Computed values

an O vacancy with 2 N in place of 2 O beside it near the interface of amorphous SiO2 on amorphous InGaZnO4, 1.3 Å into the amorphous InGaZnO4 from interface 1 by HSE06 (remark: one site in one model; a lower structure may be missing; a nearby site is lower; a lower state of another sort isn't counted; includes a wider rearrangement of the stack; an unsure charge correction; not checked against measurements) → passivation reaction energy (negative if exothermic) exchanging atoms with N2 molecules and O2 molecules (Fermi level at mid-gap of amorphous InGaZnO4) 8.46 eV
single oxygen vacancy flanked by 2 N that substitute for 2 O, near the interface of amorphous HfO2 on amorphous In2O3, 0.6 Å deep in a-In2O3, measured from interface 1 by r²SCAN (remark: one site in one model; a lower structure may be missing; the defect moves or rebonds away from this site; an unsure charge correction; not checked against measurements) → passivation reaction energy (negative if exothermic) exchanging atoms with N2 molecules and O2 molecules (Fermi level at mid-gap of amorphous In2O3) 5.77 eV
single oxygen vacancy flanked by 2 N that substitute for 2 O, near the interface of amorphous Al2O3 on amorphous InGaZnO4, 5.1 Å deep in a-Al2O3, measured from interface 1 by HSE06 (remark: one site in one model; a nearby site is lower; a lower state of another sort isn't counted; a lower structure may be missing; includes a wider rearrangement of the stack; not checked against measurements) → passivation reaction energy (negative if exothermic) exchanging atoms with N2 molecules and O2 molecules (Fermi level at mid-gap of amorphous InGaZnO4) 7.90 eV